DFT results

barium-doped Hf₀.₅Zr₀.₅O₂, monoclinic P21/c polymorph, 6.25% cation-site substitution, 3.12% of O sites vacant as compensation, stress-free, Hf₁₅Zr₁₅Ba₂O₆₂ SQS supercell, one configuration
functional: r2SCAN+rVV10
remark: not checked against measurements
mean electronic dielectric constant: 4.71